Formula & Space group & Functional & Calculated smallest direct gap [eV] \\
\hline
SrPb2Te3 & P-3m1 & sX-LDA & 1.446 \\